Computed values

* a-SiO₂ in the dried state (surface concentration of free OH: 1.4/nm²) with Si sites that are strained and exposed, reaction O-H* + SiMe3(NMe2) → O-SiMe3* + HNMe2 (SiMe3(NMe2) = (dimethylamino)trimethylsilane), 1.45 nm² supercell: optB88-vdW//r2SCAN+rVV10 (remark: r2SCAN+rVV10 missed its lab check on barriers; one patch of a glass that a learned potential made; the slab has a lower form) activation barrier (from the adsorbed state) 1.26 eV, transition-state energy (relative to the separated reactants) -0.69 eV
* otherwise clean Ge(001)-2×1, with one Sn atom as the first atom's partner in its dimer, reaction H* + H* → H2(g) (recombinative desorption) at neighbouring atoms of two dimers in one row (Ge-H and Ge-H), 2.56 nm² cell: r2SCAN+rVV10 (remark: this method missed its lab check on barriers) activation barrier 1.57 eV, reverse barrier (from the adsorbed products) 0.58 eV